1. Li2TlMnCl8 (#2): r²SCAN+U shifted to the HSE06 gap static index of refraction (electronic only) 1.96, ion-clamped dielectric constant 3.83, refractive index at a wavelength of 589 nm 2.21, long-wavelength birefringence 0.332, birefringence value (Δn) at λ = 589 nm 0.728, photon energy at which the direct absorption coefficient reaches 1 μm⁻¹ 2.15 eV
2. BiMg2O2(PO4) (#62): r²SCAN shifted to the HSE06 gap static index of refraction (electronic only) 1.83, ion-clamped dielectric constant 3.37, refractive index at a wavelength of 589 nm 1.87, long-wavelength birefringence 0.063, birefringence value (Δn) at λ = 589 nm 0.072, νd 37
3. KMg3AlSi3O10(OH)2 (P1): r²SCAN shifted to the HSE06 gap static index of refraction (electronic only) 1.56, ion-clamped dielectric constant 2.43, refractive index at a wavelength of 589 nm 1.57, long-wavelength birefringence 0.009, birefringence value (Δn) at λ = 589 nm 0.009, νd 78; vs observed: KMg3AlSi3O10(OH)2 (phlogopite, C2/m): refractive index 1.6 (at 589 nm); KMg3AlSi3O10(OH)2 (phlogopite, C2/m): size of the birefringence 0.044
4. K2Np2O7 (#74): r²SCAN shifted to the HSE06 gap static index of refraction (electronic only) 1.99, ion-clamped dielectric constant 3.94, refractive index at a wavelength of 589 nm 2.04, long-wavelength birefringence 0.035, birefringence value (Δn) at λ = 589 nm 0.036, νd 23
5. Hf2ON2 (#1): r²SCAN shifted to the HSE06 gap static index of refraction (electronic only) 2.48, ion-clamped dielectric constant 6.14, refractive index at a wavelength of 589 nm 2.58, long-wavelength birefringence 0.032, birefringence value (Δn) at λ = 589 nm 0.037, νd 20
6. NaBa3NbO6 (R-3c): r²SCAN shifted to the HSE06 gap static index of refraction (electronic only) 1.98, ion-clamped dielectric constant 3.91, refractive index at a wavelength of 589 nm 2.02, long-wavelength birefringence 0.011, birefringence value (Δn) at λ = 589 nm 0.011, νd 30
7. La3O3(PO4) (#12): r²SCAN shifted to the HSE06 gap static index of refraction (electronic only) 1.83, ion-clamped dielectric constant 3.36, refractive index at a wavelength of 589 nm 1.86, long-wavelength birefringence 0.038, birefringence value (Δn) at λ = 589 nm 0.040, νd 48
8. Li2SO4 (#63): r²SCAN shifted to the HSE06 gap static index of refraction (electronic only) 1.60, ion-clamped dielectric constant 2.56, refractive index at a wavelength of 589 nm 1.61, long-wavelength birefringence 0.013, birefringence value (Δn) at λ = 589 nm 0.014, νd 89; vs observed: Li2SO4 (P21/c): size of the birefringence 0.01 (at 589 nm); Li2SO4 (monoclinic): refractive index 1.465 (at 589 nm, anisotropic crystal)